{"compound": "Y₃GeN₃O₂", "space_group": "Fmm2, #42", "method": "r²SCAN", "calculated density [g/cc]": 6.056, "average distance from each atom to its closest neighbor [Å]": 2.053, "lattice parameter a [Å]": 9.123, "lattice parameter b [Å]": 11.08, "c lattice constant [Å]": 8.967, "average first-shell bond length around the Y site [Å]": 2.560}
{"compound": "magnesium cadmium zinc sulfide MgCd₂ZnS₄", "space_group": "Pm, #6", "system": "-1.2% biaxial strain in the (001) plane", "method": "GGA-PBEsol", "average electron effective mass [m0]": 0.17}